First-principles data

tetragonal Mg2CdZnO4 (P4/mmm, no. 123), at 12 GPa by PET-MAD-S 1.6 (machine-learned potential) => mean atomic volume 9.9 Å³ per atom
InScSi2O7 (C2) by GGA-PBEsol => harmonic mean of the directional hole effective masses 2.250 m_0
orthorhombic PtCoNiSi6 (Imm2, no. 44) by GGA-PBE => D_calc 6.298 g/cm^3, avg. NN distance rNN 2.348 Å, a-axis length 3.886 Å, cell parameter along the b axis 5.603 Å, c 11.65 Å, average of the 8 shortest interatomic distances from the Pt site 2.491 Å
HfZr3Nb2N6 (P3m1) by LDA => average DOS within approximately ±0.4 eV of the Fermi level 0.374 states/eV per atom
rhombohedral YbTlSSe (R3m, no. 160) by r²SCAN (remark: doubtful: it includes the strain energy of another functional's geometry) => formation enthalpy -1.31 eV per atom
SnGeSb4Te8, 2D form, +1.6% uniaxial strain in its plane, at right angles to a shortest lattice vector, other dimensions held by GGA-PBE (remark: doubtful: the k-points may have missed a band edge, or a crossing of bands) => ionisation energy 5.13 eV
B4P2AsSb (Pmm2) by MACE-MPA-0 (machine-learned potential) => Debye characteristic temperature from elastic data 530.0 K
anti-NiAs-type niobium(III) nitride, started as P63/mmc by GGA-PBE => D_calc 8.282 g/cm^3, avg. NN distance rNN 2.214 Å, a-axis length 2.983 Å, c 5.565 Å, d_min(Nb–any atom) 2.214 Å [lab value: a = 2.968, c = 5.549 Å (δ', anti-NiAs type, 298 K); NbN (δ, cubic, B1 (rock-salt), Fm-3m): density 8.47 g/cm³ (calculated from X-ray lattice constants)]
CoIrPAs (Pmm2) by r²SCAN => mean atomic volume 14.3 Å³ per atom
tetragonal Fe3Co3Ga2C (P4mm, no. 99), at 6 GPa by rSCAN => magnetic moment per atom 1.12 Bohr magnetons per atom
orthorhombic HfZrGe2O8 (C222, no. 21) by GGA-PBEsol => average electron effective mass 0.55 m_0
GaInAsSb (P3m1) by LDA => formation enthalpy -0.16 eV per atom